compound	system	method	remark	result
Cl-terminated Si₀.₅Ge₀.₅(100)-(2×1) (one Cl per dimer atom)	surface Cl atom (bonded to Al of the adsorbate; 2.4 Å above the adsorbate-free surface's top heavy atom) beside reacted AlMe2(OiPr) (split into C4H10AlClO (with Cl from the slab, with no bond to the surface) and CH3 (on Ge)), surface coverage 0.82 nm⁻²	r2SCAN+rVV10	one random arrangement of the alloy; other products may be lower	Cl(surface)-Al(adsorbate) bond distance 2.11 Å
gas-phase oxidative addition of Si₂H₆ to CoH(PF₃)₃ to form CoH(SiH₃)₂(PF₃)₃	-	transition-state theory with Eckart tunneling on r2SCAN-D4//ωB97X-D3(BJ)	the same calculation in ωB97M-V missed its lab check on rates; overstated, as the saddle lies below the reactants; may be far slower at low pressure	log10 of the bimolecular rate constant in cm³/(molecule·s) at 100 °C (high-pressure limit) -11.0; log10 of the bimolecular rate constant in cm³/(molecule·s) at 200 °C (high-pressure limit) -11.9; log10 of the bimolecular rate constant in cm³/(molecule·s) at 300 °C (high-pressure limit) -12.4; log10 of the bimolecular rate constant in cm³/(molecule·s) at 400 °C (high-pressure limit) -12.8